DFT results

compound, space group, system, functional, remark, highest zone-center phonon [cm⁻¹]
Sc2GaAlN4, R3m, at 9 GPa, DFT (PBE), without LO-TO splitting, 720